Formula, Symmetry, Case, Theory, Remark, Defect formation energy [eV]
ScNi2P2, I4/mmm, "neutral nickel antisite on the scandium site, 25-atom cell, from the pure elements", vdW-DF2, doubtful: it includes the strain energy of another functional's geometry, 2.80
Sc5Si2Sb, Fmmm, "neutral Si-on-Sb antisite, 32-atom cell, from the pure elements", HSE06, doubtful: it includes the strain energy of another functional's geometry, 0.69
K3InBr4, I4/mmm, "neutral bromine vacancy defect (next to 1 In and 5 K), 32-atom cell, from the pure elements", r2SCAN, -, 4.07
NaScAs2O7, C2, "neutral oxygen vacancy defect (site 1 of 4), 33-atom cell, from the pure elements", PBEsol, -, 2.81
ScTiPd2, P4/mmm, "neutral Sc-on-Pd antisite, 32-atom cell, from the pure elements", PET-MAD-S 1.6 (machine-learned potential), -, 1.76
Mo2STe3, P-6m2, "neutral Mo-on-Te antisite (site 3 of 3), 36-atom cell, from the pure elements", rVV10, doubtful, 3.56
Ti3Hf2C2N3, Imm2, "neutral carbon vacancy defect (next to 2 Hf and 4 Ti), 50-atom cell, from the pure elements", HSE06, doubtful: it includes the strain energy of another functional's geometry, 1.36
Ca2PtGe2, C2/m, "neutral platinum antisite on the germanium site (9-fold site), 30-atom cell, from the pure elements", r2SCAN, -, -0.01
VFeSb, P63/mmc, "neutral vanadium antisite on the iron site, 36-atom cell, from the pure elements", PBEsol, doubtful, 0.21
HfFe4Pt, F-43m, "neutral Pt-on-Fe antisite, 24-atom cell, from the pure elements", PBEsol, -, -0.33
In2AlAs3, P-3m1, "neutral interstitial oxygen, 24-atom cell, from the pure elements", mBEEF, doubtful: it includes the strain energy of another functional's geometry, -2.24
Mg4Pt2Ag, R-3m, "neutral interstitial hydrogen, 28-atom cell, from the pure elements", r2SCAN, -, -0.04
V14MoIr, P4/mmm, "neutral iridium antisite on the vanadium site (site 2 of 5), 32-atom cell, from the pure elements", HSE06, doubtful: it includes the strain energy of another functional's geometry, -2.49
Cd4Zn4S5Te3, P3m1, "neutral zinc vacancy defect (next to 3 S and 1 Te), 48-atom cell, from the pure elements", PBEsol, -, 2.60
Cu4In3AlO8, C2/m, "neutral oxygen interstitial, 32-atom cell, from the pure elements", MACE-MPA-0+D3(BJ) (machine-learned potential), -, -0.72
Y4Ru3Rh, P4/mmm, "neutral rhodium vacancy defect, 32-atom cell, from the pure elements", LDA, doubtful: it includes the strain energy of another functional's geometry, 1.51